Simulation summary

* adsorbate-free Ir (111) facet, surface Ir atom (bonded to 9 Ir, and to N of the adsorbate; 0.1 Å above the adsorbate-free surface's top heavy atom) beside intact adsorbed HNMe2, coverage 0.98 per nm²: r²SCAN on r²SCAN+rVV10 geometries Q$_{Bader}$ of Ir (ground state) 0.11 e, Bader atomic charge q(Ir) in the core-hole final state, hole charge counted -0.05 e